Computed values

[PET-OMAD-S (machine-learned potential)] Ca₃Pb (Pm3̄m, no. 221), -1.6% [001] uniaxial strain: volume = 31 Å³/atom